First-principles data

r²SCAN with independent particles and HSE06's gap, where absorption reaches 1 per μm predicts that Nd2EuS4 in I-42d has a photon energy at which the absorption coefficient reaches 1 μm⁻¹ of 1.67 eV.

r²SCAN with independent particles and r²SCANh's gap, where absorption reaches 1 per μm predicts that Tl₂HgSiSe₄ in I-42m (gap: own, wavelength: 589, thickness: 500) (remark: 0.57 eV above the gap) has a photon energy at which the absorption coefficient reaches 1 μm⁻¹ of 2.21 eV.

r²SCAN with independent particles and HSE06's gap, where absorption reaches 1 per μm gives Y₂O₂Se in P-3m1 (remark: by direct transitions alone, 0.89 eV above the indirect gap) a photon energy at which the absorption coefficient reaches 1 μm⁻¹ of 4.03 eV.

r²SCAN+U with independent particles and r²SCAN+U's gap, where absorption reaches 1 per μm gives FeV₂O₆ in C2/m a photon energy at which the absorption coefficient reaches 1 μm⁻¹ of 1.71 eV.

r²SCAN with independent particles and HSE06's gap, where absorption reaches 1 per μm predicts that cubic KTaO₃ (remark: by direct transitions alone, 0.66 eV above the indirect gap) has a photon energy at which the absorption coefficient reaches 1 μm⁻¹ of 4.24 eV.

r²SCAN with independent particles and r²SCANh's gap, where absorption reaches 1 per μm predicts that Mg₂Ge₂As₃P in C2 (gap: own, wavelength: 800, thickness: 500) has a photon energy at which the absorption coefficient reaches 1 μm⁻¹ of 2.16 eV.

r²SCAN with independent particles and HSE06's gap, where absorption reaches 1 per μm predicts that ScInN₂ in Pna2₁ (remark: by direct transitions alone, 0.46 eV above the indirect gap) has a photon energy at which the absorption coefficient reaches 1 μm⁻¹ of 3.52 eV.

r²SCAN with independent particles and PBE0's gap, where absorption reaches 1 per μm gives ZrSnO4 in Cmmm (gap: own, wavelength: 589, thickness: 500) (remark: 0.71 eV above the gap) a photon energy at which the absorption coefficient reaches 1 μm⁻¹ of 5.42 eV.